Computed values

transition-state theory on optB88-vdW//r²SCAN+rVV10 (no better than guessing on published processes) run on pristine Mo(110) compared with an amorphous Si3N4 surface carrying 4.3 NH2 and 4.3 NH groups per nm², initial uptake of MoCl5 after the inhibitor aniline (100 Pa; a layer with a one-molecule gap in each cell wherever it stays), precursor partial pressure 10 Pa (remark: r2SCAN+rVV10 missed its lab check on sticking probabilities; first steps on ideal surfaces, not a film's selectivity; one patch of a glass that a learned potential made; the slab has a lower form; this approach missed its lab check on selectivity; uptake on Mo(110) may be too high; uptake on Si3N4 may be too high) finished: decadic logarithm of the uptake rate ratio r(Mo(110))/r(Si3N4) at 250 °C = 0.0, decadic logarithm of the uptake rate ratio r(Mo(110))/r(Si3N4) at 400 °C = 0.0, decadic logarithm of the uptake rate ratio r(Mo(110))/r(Si3N4) at 550 °C = 0.4